Calculated properties

Task: estimate the r2SCAN meta-GGA result for hexagonal Re2Ta3Ge3C in P63/mcm.
Answer: density 14.78 g/cm³, energy above the lowest-energy combination of other phases 202 meV/atom, crystal binding energy relative to isolated atoms 6.64 eV per atom and density of states at the Fermi energy 0.59 per eV per atom

Task: estimate the r2SCAN meta-GGA result for hexagonal ThBaTeO6 in P-6c2.
Answer: density 6.12 g/cm³, energy above the lowest-energy combination of other phases 150 meV/atom and crystal binding energy relative to isolated atoms 5.58 eV per atom

Task: estimate the r2SCAN+U result for tetragonal ULi4O5 in I4/m.
Answer: density 5.77 g/cm³ and energy above the lowest-energy combination of other phases -19 meV/atom

Task: estimate the r2SCAN meta-GGA result for tetragonal CuTaSi2 in P4/nmm.
Answer: density 9.00 g/cm³, energy above the lowest-energy combination of other phases -1 meV/atom, crystal binding energy relative to isolated atoms 5.66 eV per atom and density of states at the Fermi energy 0.16 per eV per atom

Task: estimate the GGA-PBE result for cubic Ga4Ni7Hf4 in P-43m.
Answer: density 10.56 g/cm³, energy above the lowest-energy combination of other phases 42 meV/atom, crystal binding energy relative to isolated atoms 5.16 eV per atom and density of states at the Fermi energy 0.64 per eV per atom

Q: What does r2SCAN+U give for monoclinic FeCuNa2O4 in P2/m?
A: The density is 4.61 g/cm³ and the energy above the lowest-energy combination of other phases is 30 meV/atom.

Q: What does r2SCAN meta-GGA give for orthorhombic NiWP in Pnma?
A: The density is 12.42 g/cm³, the energy above the lowest-energy combination of other phases is 81 meV/atom, the crystal binding energy relative to isolated atoms is 5.65 eV per atom and the density of states at the Fermi energy is 0.81 per eV per atom.

Q: What does r2SCAN+rVV10 give for Ca3AsN in Pnma?
A: The density is 3.29 g/cm³, the energy above the lowest-energy combination of other phases is -139 meV/atom and the crystal binding energy relative to isolated atoms is 4.23 eV per atom.

Task: estimate the GGA-PBE result for rhombohedral SbBO3 in R3.
Answer: density 1.75 g/cm³, energy above the lowest-energy combination of other phases 23 meV/atom and crystal binding energy relative to isolated atoms 5.49 eV per atom

Task: estimate the r2SCAN meta-GGA result for orthorhombic Rb2Cs2SeS3 in Pmm2.
Answer: density 3.04 g/cm³, energy above the lowest-energy combination of other phases 19 meV/atom and crystal binding energy relative to isolated atoms 2.88 eV per atom

Task: estimate the r2SCAN meta-GGA result for orthorhombic Sn2RhLa in Cmcm.
Answer: density 8.37 g/cm³, energy above the lowest-energy combination of other phases 26 meV/atom, crystal binding energy relative to isolated atoms 4.79 eV per atom and density of states at the Fermi energy 0.35 per eV per atom

Q: What does r2SCAN meta-GGA give for NaZnBi in P4/nmm?
A: The density is 6.38 g/cm³, the crystal binding energy relative to isolated atoms is 1.89 eV per atom and the density of states at the Fermi energy is 0.115 per eV per atom.